We ran DFT-r2SCAN on the Vac_O–N_O center in bixbyite In2O3 (space group Ia-3) (remark: the host may rearrange around N_O–v_O(+4)) and found that its transition level (+4/+1) above Ev is 0.15 eV.